RhPdZnSn (I-4m2) was studied in r2SCAN, where its volume equals 15.4 Å³/atom.
Within r2SCAN, Ba$_{2}$ZrVS$_{6}$ (Fm-3m, cubic) is found to have a states at the Fermi level of 0.28 per eV per atom.
Within r2SCAN+rVV10 shifted to the HSE06 gap, TlAgPuBr$_{6}$ (P-31c, trigonal) is found to have a refractive index at 589 nm (across c) of 2.08 and a refractive index at 589 nm (along c) of 2.14.
Sc$_{6}$TeO$_{12}$ (R-3, rhombohedral) was studied in GW (G0W0@r2SCAN), where its calculated band gap equals 5.99 eV.
BaLaAu$_{2}$ (P2$_{1}$/m, monoclinic) was studied in r2SCAN, where its states at the Fermi level per eV per atom of its element (Ba 5d) equals 0.96, its states at the Fermi level per eV per atom of its element (La 5d) equals 1.42, its states at the Fermi level per eV per atom of its element (La 4f) equals 0.15 and its states at the Fermi level per eV per atom of its element (Au 5d) equals 0.052.
Within r2SCAN+rVV10 shifted to the HSE06 gap, NaTlCeS3 (P21/m) is found to have a calculated onset above band gap of 0.20 eV, an onset of direct absorption at 10 per μm of 2.25 eV, a direct absorption at 589 nm of 8.0 per μm and an efficiency of an ideal solar cell 0.5 μm thick by direct absorption of 26.5 %.
BaAg$_{2}$Al$_{2}$ (P4/nmm, tetragonal) was studied in r2SCAN, where its mean Bader basin volume (Ba) equals 26.8 Å³, its mean Bader basin volume (Ag) equals 29.0 Å³ and its mean Bader basin volume (Al) equals 17.0 Å³.
bcc dysprosium was studied in r2SCAN, where its nearest neighbours (Dy–Dy) equals 3.46 Å.
barium manganese tetrafluoride (BaMnF$_{4}$) (Cmc2$_{1}$, orthorhombic) was studied in GW (G0W0@r2SCAN), where its calculated least direct gap equals 6.44 eV, its calculated band gap with spin-orbit coupling equals 6.42 eV, its quasiparticle weight at valence top equals 0.77 and its quasiparticle weight at conduction bottom equals 0.87.
Within r2SCAN, LaPd$_{6}$Si$_{6}$ (Ibam, orthorhombic) is found to have a resistivity times mean free path along worst axis of 38.6 ×10⁻¹⁶ Ω m².
Mg$_{3}$CoCl$_{8}$ (R-3m, rhombohedral) was studied in r2SCAN+U+rVV10, where its field gradient Vzz (Mg) equals 0.27 ×10²¹ V/m², its field gradient's asymmetry (Mg) equals 0.13, its quadrupole coupling size (Mg) equals 1.29 MHz, its highest NQR line (Mg) equals 0.385 MHz, its field gradient Vzz (Co) equals 8.65 ×10²¹ V/m² and its field gradient's asymmetry (Co) equals 0.00.
AgZnInF$_{6}$ (P-31c, trigonal) was studied in r2SCAN, where its hole mass (in the ab plane) equals 6.5 m_e and its hole mass (along c) equals 5.1 m_e.
SrZnV$_{2}$O$_{7}$ (P2$_{1}$/c, monoclinic) was studied in r2SCAN with spin–orbit coupling, where its valence spin splitting equals 0.00 meV, its valence spin splitting coefficient α equals 0.00 eV Å, its conduction spin splitting equals 0.00 meV and its conduction spin splitting coefficient α equals 0.00 eV Å.
Within r2SCAN+rVV10, MnSb$_{2}$N$_{4}$H$_{8}$S$_{4}$ (C2/c, monoclinic) is found to have a hole density of states mass of 6.7 m_e, an effective density of valence states at 300 K of 4.4e+20 per cm³ and a distance to the next valence band of its spin of 0.02 eV.
La2Cu4AlGe3 (P-4m2) was studied in r2SCAN, where its permittivity at 633 nm (ε1) equals 3.5 and its permittivity at 633 nm (ε2) equals 17.
Within r2SCAN with spin–orbit coupling, SrAl$_{2}$Te$_{4}$ (P4/nbm, tetragonal) is found to have a valence spin splitting of 0.00 meV, a valence spin splitting coefficient α of 0.00 eV Å, a conduction spin splitting of 0.00 meV and a conduction spin splitting coefficient α of 0.00 eV Å.
Cs$_{5}$CuPoO$_{2}$ (P4/mmm, tetragonal) was studied in r2SCAN+rVV10 shifted to the HSE06 gap, where its calculated onset above band gap equals 1.38 eV, its onset of direct absorption at 10 per μm equals 3.61 eV, its direct absorption at 589 nm equals 0.013 per μm and its efficiency of an ideal solar cell 0.5 μm thick by direct absorption equals 4.2 %.
Zn13K (#226) was studied in r2SCAN, where its absorption of a small sphere in water (400 to 700 nm) equals 8.4 μm²/μm³ and its absorption of a small sphere in water (700 to 1350 nm) equals 2.2 μm²/μm³.
Within r2SCAN, Nd$_{3}$Pt$_{2}$ (R-3, rhombohedral) is found to have a states at the Fermi level of 0.90 per eV per atom.
C$_{9}$H$_{10}$N$_{4}$O$_{3}$ (P-1, triclinic) was studied in r2SCAN+rVV10, where its electron density of states mass equals 5.5 m_e, its effective density of conduction states at 300 K equals 3.3e+20 per cm³, its distance to the next conduction band equals 0.07 eV, its hole mass equals 7.6 m_e, its hole density of states mass equals 7.5 m_e and its effective density of valence states at 300 K equals 5.2e+20 per cm³.
Ag$_{5}$AuF$_{6}$ (C2/m, monoclinic) was studied in r2SCAN, where its calculated least direct gap with spin-orbit coupling equals 0.93 eV.
Within r2SCAN, Zr$_{3}$ZnN (Pm-3m, cubic) is found to have a nearest neighbours (Zr–N) of 2.22 Å and a nearest neighbours (Zr–Zn) of 3.14 Å.
Within r2SCAN, Ca$_{2}$Zn$_{3}$InGa$_{4}$ (P-4m2, tetragonal) is found to have a width of hyperbolic range of 0.00 eV and a mean interband ε2 from 800 to 2500 nm of 20.
Within r2SCAN shifted to the HSE06 gap, SrGa$_{2}$Si$_{2}$O$_{8}$ feldspar is found to have a refractive index at 589 nm (at 36° from a) of 1.61, a refractive index at 589 nm (along b) of 1.62 and a refractive index at 589 nm (at 26° from c) of 1.63.